First-principles data

* Ba2MgZn (Fm-3m): r2SCAN n(Ba 5p) per atom summed over filled states 6.0, Ba 5p-band center vs. EF (occupied states) -14.19 eV, n(Zn 3d) per atom summed over filled states 10, Zn 3d-band center vs. EF (occupied states) -7.10 eV
* CaAlGe (P63/mmc): r2SCAN n(Al 3p) per atom summed over filled states 2.3, Al 3p-band center vs. EF (occupied states) -3.80 eV, n(Ge 4s) per atom summed over filled states 1.4, Ge 4s-band center vs. EF (occupied states) -9.33 eV, n(Ge 4p) per atom summed over filled states 3.6, Ge 4p-band center vs. EF (occupied states) -3.09 eV
* C6H11O5N (P1): r2SCAN+rVV10 n(N 2p) per atom summed over filled states 3.6, occupied N 2p band centre relative to the VBM -6.85 eV
* MgFeAl6Si2O12(BO3)2 (Pmc21): r2SCAN+U n(B 2p) per atom summed over filled states 1.1, occupied B 2p band centre relative to the VBM -6.98 eV, n(O 2p) per atom summed over filled states 5.2, occupied O 2p band centre relative to the VBM -4.90 eV
* Rb2Sr(CO3)2 (R-3m): r2SCAN n(Rb 4p) per atom summed over filled states 6.0, occupied Rb 4p band centre relative to the VBM -9.50 eV, n(C 2p) per atom summed over filled states 1.4, occupied C 2p band centre relative to the VBM -5.83 eV, n(O 2p) per atom summed over filled states 4.9, occupied O 2p band centre relative to the VBM -2.98 eV
* C12H8Br2N2O2 (P21/c): r2SCAN+rVV10 n(C 2p) per atom summed over filled states 2.8, occupied C 2p band centre relative to the VBM -5.37 eV, n(H 1s) per atom summed over filled states 0.7, occupied H 1s band centre relative to the VBM -6.47 eV, n(O 2p) per atom summed over filled states 4.5, occupied O 2p band centre relative to the VBM -3.56 eV
* Ta5MnRu4 (P4/mmm): r2SCAN n(Ta 5d) per atom summed over filled states 3.8, Ta 5d-band center vs. EF (occupied states) -3.34 eV, n(Mn 3d) per atom summed over filled states 6.0, Mn 3d-band center vs. EF (occupied states) -2.27 eV, n(Ru 4d) per atom summed over filled states 7.3, Ru 4d-band center vs. EF (occupied states) -3.37 eV
* Zr5Bi3N (P63/mcm): r2SCAN n(Zr 4d) per atom summed over filled states 3.1, Zr 4d-band center vs. EF (occupied states) -2.31 eV, n(Bi 6s) per atom summed over filled states 1.6, Bi 6s-band center vs. EF (occupied states) -12.09 eV, n(Bi 6p) per atom summed over filled states 3.5, Bi 6p-band center vs. EF (occupied states) -3.85 eV